Calculations on wurtzite Al0.75Sc0.25N with Ca on 2.08% of the cation sites and Si on 2.08% of the cation sites (stress-free, one quasi-random Al34Sc12SiCaN48 cell) with HSE06 (remark: this method missed its lab check) yield a calculated bandgap energy (counting any defect levels) of 4.74 eV.
With HSE06 on r2SCAN+rVV10 geometries, we obtain for vacancy-compensated Zn-doped zinc-blende Al$_{0.67}$Sc$_{0.33}$N (18.8% of cation sites substituted, 6.25% of N sites vacant) (relaxed lattice parameters and positions (zero stress), one Al$_{23}$Sc$_{16}$Zn$_9$N$_{45}$ SQS, no configurational averaging) (remark: this method missed its lab check) a calculated bandgap energy (counting any defect levels) of 2.18 eV.